DFT results

TiMnCoGa (F-43m), neutral Co-on-Ti antisite, 32-atom cell by r2SCAN (remark: doubtful) => D(E) averaged from about 0.4 eV below to about 0.4 eV above EF 0.646 states/eV per atom, spin polarization near the Fermi level -25.16 %, net spin magnetization integrated over the cell 37.92 μ_B, highest spin magnetic moment among all atomic sites 3.658 μ_B
NiCr2TiO6 (R3), Bi substituting for Ti, 1 in 4 by PBEsol => net spin magnetization integrated over the cell 15 μ_B, highest spin magnetic moment among all atomic sites 2.386 μ_B
MgAg8Sn2 (C2/m), (110) surface, 7.9 Å film by vdW-DF2 => vacuum work function 4.22 eV
hexagonal In₃AlO₆ (#187) by PBEsol (remark: doubtful) => directional harmonic mean hole mass ⟨1/mh*⟩⁻¹ 4.568 m_0
tetragonal RhCo (#141), (110) surface plane, t_film = 10.2 Å by PBEsol => vacuum work function 4.69 eV
orthorhombic VSnS₄ (#31) by HSE06+D3(BJ) => highest spin magnetic moment among all atomic sites 1.095 μ_B
tetragonal YCo₂SiP (#107), C dopant on a P site (CP), 1 out of 5 by PBEsol => substitutional energy 3.13 eV
Fe3N2 (Pnma), (100) surface, 11.4 Å film by PBEsol (remark: doubtful) => net spin moment 0.75 μB/atom
tetragonal BaSrFe₄Se₈ (#83) by TM (remark: not the ground state) => net spin moment 0.86 μB/atom
monoclinic YSc₄AlN₆ (#12) by r2SCAN => directional harmonic mean hole mass ⟨1/mh*⟩⁻¹ 0.370 m_0
orthorhombic V₅MnRu₆ (#65), (010) surface plane, t_film = 12.6 Å by PBEsol (remark: not the ground state) => γ_surf 2.84 J/m2
orthorhombic cobalt arsenide sulfide (CoAsS) (#31), (010) surface plane, t_film = 9.1 Å by HSE06 => calculated band gap 0.00 eV; vs experiment: bulk CoAsS (cobaltite, Pca21): band gap 0.6 eV (298 K)